First-principles data

r²SCAN+rVV10 run on GaTeI (Pnma) finished: bulk modulus = 19 GPa
r²SCAN+U run on Ba2CrMoO6 (I4/mmm) finished: theoretical Eg = 0.82 eV
r2SCAN run on YCo12B6 (yttrium cobalt boride) (R-3m) finished: ΔEf = -0.25 eV atom⁻¹
r²SCAN+rVV10 run on intermetallic HoRuGa3 (110) surface (Pm-3m) finished: E_surf = 1.72 J/m^2
r2SCAN run on Na2AlRhO4 (C2/m) finished: density ρ = 4.96 g/cm^3, energy above the convex hull of competing phases = 15 meV/atom, cohesive energy per atom = 4.89 eV atom⁻¹
r2SCAN run on Zr4SiAs (021) surface (Pmc2_1) finished: E_surf = 1.74 J/m^2
r2SCAN run on orthorhombic silver thiogallate, neutral silver vacancy defect (Vac(Ag)) finished: change in total supercell magnetisation on introducing a vacancy = 0.00 μ_B
r²SCAN, from the Fermi surface run on Cu2Si (copper silicide) (Fm-3m) finished: average plasma frequency ωp = 9.23 eV
r2SCAN run on PdRh2Se4 (palladium rhodium selenide) (Fd-3m), neutral selenium vacancy defect (Vac(Se)) finished: change in total supercell magnetisation on introducing a vacancy = 0.00 μ_B
r2SCAN run on intermetallic V5Pt (C2/m) finished: density ρ = 9.26 g/cm^3, energy above the convex hull of competing phases = 50 meV/atom, cohesive energy per atom = 5.16 eV atom⁻¹, density of states at the Fermi energy = 0.65 per eV per atom
HSE06 run on andalusite-type Al2GeO5 finished: theoretical Eg = 5.74 eV
HSE06 run on FeZr7O16 (iron zirconium oxide) (P1) finished: theoretical Eg = 2.02 eV
r²SCAN+rVV10 run on ordered GeTe0.25Se0.75 (R3m) finished: G-modulus = 23 GPa, modulus of elasticity = 58 GPa
r2SCAN run on Ag8Mg3Ga4WF28 (Pm) finished: ΔEf = -2.40 eV atom⁻¹
HSE06 run on K4ZrSe4 (potassium zirconium selenide) (P4_2/nmc) finished: theoretical minimum direct band gap = 3.74 eV
r2SCAN run on Pt3B2 (platinum boride) (R-3c), (01-12)-oriented surface finished: E_surf = 1.41 J/m^2